First-principles data

When a phosphorus-for-oxygen substitution (next to 2 Pt and 1 Ti) in tetragonal TiPtO4 [I41md, no. 109] (1 out of 24) is calculated with optB86b-vdW, the net spin magnetisation per cell is 0.907 Bohr magnetons and the highest spin moment of any atom is 0.248 Bohr magnetons. We ran DFT-r2SCAN on the (100) surface plane of Gd2S3-type Sc2O3 (11.2 Å slab) and found that its EA is 3.8 eV. When YPtAg2 [I4/mmm] is calculated with r2SCAN+SOC, the atomic volume is 19 Å³/atom. We ran r2SCAN+SOC on tetragonal WPd9Zn2 [P4/mmm, no. 123] and found that its density of electronic states g(E) within roughly 0.4 eV on either side of the Fermi level is 0.650 states/eV per atom. We ran PBEsol+SOC on trigonal BaMnWO6 [P312, no. 149] and found that its highest spin moment of any atom is 2.702 Bohr magnetons and its largest magnitude of the atomic orbital moment μL is 0.024 Bohr magnetons. We ran DFT-HSE06 on tetragonal HgFeC4N4S4 [I-4, no. 82] (remark: doubtful) and found that its theoretical largest gap near EF is 2.401 eV. When the (10-10) surface plane of trigonal AuPd2InSn2 [P-3m1, no. 164] (15.9 Å slab) is calculated with DFT-HSE06, the theoretical bandgap is 0.0 eV. When the (110) surface plane of cubic TaO [Pm-3m, no. 221] (15.8 Å slab) is calculated with DFT-r2SCAN, the surface energy σ is 2.9 J m⁻². When the (010) surface of Fe2Pt2Pd5 [C2/m] (7.6 Å film) is calculated with DFT-HSE06 (remark: doubtful: the cells may be in different spin or electronic states, so their differences needn't come from the stated change), the workfunction is 4.8 eV. When Pt4Ag [I4/m] is calculated with DFT (LDA), the density of electronic states g(E) within roughly 0.2 eV on either side of the Fermi level is 1.259 states/eV per atom. When neutral antisite rhodium on the copper sublattice (next to 6 Cu, 4 Pt and 2 Rh) in tetragonal RhPt2Cu5 [I4/mmm, no. 139] (simulation box of 32 atoms) is calculated with DFT-r2SCAN, the average outward displacement of the defect's nearest neighbors is 0.015 Å and the largest displacement of a host atom is 0.047 Å. When an iron-for-platinum substitution in L12 PtCu3 (1 out of 8) is calculated with DFT-HSE06, the density of electronic states g(E) within roughly 0.4 eV on either side of the Fermi level is 0.233 states/eV per atom, the spin polarization around the Fermi energy is -15.35 %, the net spin magnetisation per cell is 3.646 Bohr magnetons and the highest spin moment of any atom is 3.414 Bohr magnetons. When HfTiZrNi4Si4 [Imm2] is calculated with r2SCAN+rVV10, the atomic volume is 13 Å³/atom. We ran DFT-r2SCAN on Al substituting for Mg (site 6 of 6) in Mg4YCu [Cmmm] (1 in 32) and found that its lattice parameter a is 13.38 Å, its b lattice parameter is 20.07 Å, its c is 3.904 Å, its average distance from the dopant site to its 12 nearest neighbors is 3.158 Å and its ΔV/V (per-atom volumes) is -0.787 %. When perovskite YGaO3 [Pnma, no. 62] is calculated with DFT-PBEsol (remark: without LO-TO splitting), the highest phonon wavenumber at q = 0 (without LO–TO splitting) is 652 cm⁻¹. When L12 TaCo3 [Pm-3m] is calculated with DFT (LDA), the density of electronic states g(E) within roughly 0.4 eV on either side of the Fermi level is 1.165 states/eV per atom. When monoclinic KC2N2I [C2/m, no. 12] is calculated with optB86b-vdW, the theoretical largest gap near EF is 4.423 eV and the theoretical energy of the lowest unoccupied state relative to the highest occupied state is 4.423 eV. We ran PBE0 on a niobium-for-vanadium substitution (4-fold site) in tetragonal Sc2VO5 [I-4, no. 82] (1 out of 5) and found that its theoretical energy of the lowest unoccupied state relative to the highest occupied state is 1.167 eV, its net spin magnetisation per cell is 5 Bohr magnetons and its highest spin moment of any atom is 1.026 Bohr magnetons. When a neutral native copper interstitial in cubic Cu6SnO8 [Fm-3m, no. 225] (simulation box of 30 atoms) is calculated with DFT-r2SCAN, the largest displacement of a host atom is 0.065 Å. We ran vdW-DF-C09 on a platinum-for-gold substitution (next to 9 Au and 3 Zn) in rhombohedral Au3Zn [R-3m, no. 166] (x_Pt = 16.7%) and found that its density of electronic states g(E) within roughly 0.4 eV on either side of the Fermi level is 0.326 states/eV per atom. We ran DFT-PBEsol on a (100) thin film of Ca2Cu2Ga (approximately 8 Å thick) and found that its workfunction is 3.2 eV. We ran DFT-r2SCAN on the (11-20) surface of CsRbCd2P2 [P-3m1] (11.0 Å film) and found that its EA is 2.6 eV. We ran r2SCAN+SOC on a lanthanum-for-tantalum substitution (6-fold site) in Ta4AlC3 MAX phase (x_La = 12.5%) and found that its density of electronic states g(E) within roughly 0.4 eV on either side of the Fermi level is 0.258 states/eV per atom. When the (100) surface plane of tetragonal SrMg2InSn [I4mm, no. 107] (11.7 Å slab) is calculated with HISS, the density of electronic states g(E) within roughly 0.2 eV on either side of the Fermi level is 0.232 states/eV per atom.